According to r2SCAN+rVV10, a C atom (in C4H13N2Si; bonded to 3 H and N; one of 4 alike) of the adsorbed product of the step O-H* + SiH(NMe2)3 → O-SiH(NMe2)2* + HNMe2 on hydroxylated wurtzite ZnO(10-10), with 3.0 terminal OH, 3.0 bridging OH and 3.0 H2O per nm² of surface (at a coverage of 0.75/nm²) (remark: the product may have lower forms) has a d_min(C–H) of 1.09 Å, a max. C-H bond distance of 1.10 Å, a d_C-N of 1.45 Å and a height along the surface normal, measured from the adsorbate-free slab's topmost heavy atom of 1.8 Å. According to r2SCAN+rVV10, a C atom (in C2H10N3Si; bonded to 3 H and N; one of 2 alike) of the adsorbed product of the step N-SiH(NMe2)2* + N2H4 → N-SiH(NMe2)(NHNH2)* + HNMe2 (earlier: SiH(NMe2)3 binds at N-H and loses NMe2 as HNMe2) on β-Si3N4 (0001) with surface densities of 6.0 nm⁻² for NH2 and 6.0 nm⁻² for NH (at a coverage of 0.67/nm²) (remark: the product may have lower forms) has a d_min(C–H) of 1.09 Å, a max. C-H bond distance of 1.10 Å, a d_C-N of 1.45 Å and a height along the surface normal, measured from the adsorbate-free slab's topmost heavy atom of 2.4 Å.